DFT results

Calculations on Hg1 P4 Pb3 V1 (P-43m) with DFT (PBEsol) yield a volume of 26.7 Å³ per atom.
Calculations on RhCo (R-3m) with DFT (PBEsol) yield a density of states within about 0.4 eV of the Fermi level of 1.454 states/eV per atom and a largest spin moment on one atom of 1.734 μB.
Calculations on Nb1 O4 Y1 (I4_1md) with DFT (PBE) (remark: doubtful) yield a mean electron mass of 2.77 electron masses.
Calculations on Ga2 Ge3 Te6 (R3m) ((0001) biaxial strain, ε = +2%) with rev-vdW-DF2 yield a volume of 27.7 Å³ per atom.
With MACE-MPA-0 (machine-learned potential), we obtain for Co2 Cu1 Ge2 (Pmma) ((100) biaxial strain, ε = +1.6%) a volume of 13.1 Å³ per atom.
Calculations on ordered Mg0.25Zn0.75O (Pmm2) with DFT (PBE) yield a volume of 12.3 Å³ per atom.
Calculations on O5 Sb1 Ta1 (I4mm) with DFT (PBEsol) yield a volume of 18.6 Å³ per atom.
Calculations on a sheet of CaPb3I8 (+0.75% biaxial strain in its plane) with DFT (PBE) yield an ionization potential of 6.50 eV.